Calculated properties

Formula; Space group; Method; Formation energy [eV per atom]
Bi2OS2; P4/nmm, no. 129; r2SCAN+rVV10; -0.79
ZrTiRh; Amm2, no. 38; DFT-r2SCAN; -0.56
Cr2TiO8; P2_13, no. 198; r2SCAN+rVV10; -2.15
Ni16Ge15Bi; Pm, no. 6; DFT-r2SCAN; -0.22